Formula & Symmetry & System & Theory & Remark & Result \\
\hline
beta-trisilicon tetranitride & - & C–vacancy complex (C$_\text{N}$–Vac$_\text{N}$), charge +1, spin 1/2, on the N site with 3 Si at a mean 1.74 Å and the N site with 3 Si at a mean 1.74 Å, about C1 symmetry, nucleus: Si with 3 N at 1.73 to 1.75 Å and 1 C at 1.82 Å, 1.82 Å from the atom with the most spin & PBEsol on HSE06 geometries & this charge is never the stable one & Voronoi atomic spin population ρ 0.019 electrons \\
alpha-quartz silicon(IV) oxide & #154 & Fe substituting for Si, charge -1, spin 5/2, about C2 symmetry, nucleus: Si with 4 O at 1.58 to 1.63 Å, 3.15 Å from the atom with the most spin, mean of 2 alike & PBEsol on HSE06 geometries & - & Voronoi atomic spin population ρ 0.020 electrons \\
indium gallium zinc oxide (InGaZnO$_4$) & #10 & Sn–vacancy complex (Sn$_\text{Ga}$–Vac$_\text{Zn}$), Ga and Zn ordered in rows, charge 0, spin 1/2, about C1 symmetry, nucleus: Sn with 5 O at 1.95 to 2.05 Å, part of the defect, 4.84 Å from the atom with the most spin & HSE06 & this charge is never the stable one & Voronoi atomic spin population ρ 0.000 electrons \\
elemental silicon-I & - & Fe–H complex (Fe$_\text{i}$–H$_\text{i}$), charge +1, spin 1, about Cs symmetry, nucleus: Si with 4 Si at 2.36 to 2.37 Å, 3.04 Å from the atom with the most spin & r2SCAN on HSE06 geometries & - & Voronoi atomic spin population ρ -0.002 electrons \\
4H-carborundum & #186 & C–O complex (C$_\text{i}$–O$_\text{i}$), 4H polytype, charge -1, spin 1/2, about Cs symmetry, nucleus: Si with 4 C at 1.83 to 1.89 Å, 2.61 Å from the atom with the most spin, mean of 2 alike & HSE06 & - & Voronoi atomic spin population ρ 0.037 electrons; s-orbital spin population in the atom's PAW sphere 0.011 electrons; atomic p spin population ρ$_p$ (PAW sphere) 0.020 electrons; d-projected spin magnetization within the atom's PAW sphere 0.005 electrons \\
monoclinic hafnium(IV) oxide & #14 & Co in an interstitial position, charge +1, spin 1, about Ci symmetry, nucleus: Hf with 7 O at 2.08 to 2.26 Å and 1 Co at 2.48 Å, 2.48 Å from the atom with the most spin, mean of 2 alike & r2SCAN on HSE06 geometries & - & Voronoi atomic spin population ρ -0.023 electrons \\
zinc-blende Si$_{0.5}$Ge$_{0.5}$ & - & Cu substituting for Si, an ordered alloy, charge 0, spin 1/2, about Cs symmetry, nucleus: Ge with 1 Cu at 2.33 Å and 3 Si at 2.38 to 2.41 Å, 3.85 Å from the atom with the most spin & r2SCAN on HSE06 geometries & not the lowest state that a search found; not HSE06's ground state; probably depends on the cell's size; a mean over unlike nuclei or directions; sensitive to the k-mesh & Voronoi atomic spin population ρ 0.070 electrons \\
wurtzite zinc monoxide & #186 & Pt substituting for Zn, charge +1, spin 1/2, about Cs symmetry, nucleus: Pt with 5 O at 2.03 to 2.21 Å, part of the defect and with the most spin & r2SCAN on HSE06 geometries & - & Voronoi atomic spin population ρ 0.561 electrons \\
corundum (aluminum(III) oxide) & - & C substituting for O, charge -1, spin 1/2, about C2 symmetry, nucleus: O with 4 Al at 1.80 to 2.09 Å, 2.64 Å from the atom with the most spin, mean of 2 alike & r2SCAN on HSE06 geometries & - & Voronoi atomic spin population ρ 0.005 electrons \\
rutile tin(IV) oxide & - & N substituting for O, charge +2, spin 1/2, about C1 symmetry, nucleus: Sn with 6 O at 2.04 to 2.09 Å, 4.31 Å from the atom with the most spin & r2SCAN on HSE06 geometries & this charge is never the stable one & Voronoi atomic spin population ρ 0.000 electrons \\
Si2N2O & Cmc21 & vacancy of N, charge 0, spin 1/2, about C1 symmetry, nucleus: Si with 1 O at 1.62 Å and 3 N at 1.72 to 1.73 Å, 3.04 Å from the atom with the most spin & DD-PBE0 on HSE06 geometries & a lower, rearranged state exists; the state is in doubt & Voronoi atomic spin population ρ 0.009 electrons \\
zinc-blende gallium monoarsenide & #216 & As vacancy defect, charge +2, spin 1/2, about C3v symmetry, nucleus: As with 4 Ga at 2.45 to 2.46 Å, 6.02 Å from the atom with the most spin, mean of 3 alike & DD-PBE0 on HSE06 geometries & this charge is never the stable one & Voronoi atomic spin population ρ 0.008 electrons \\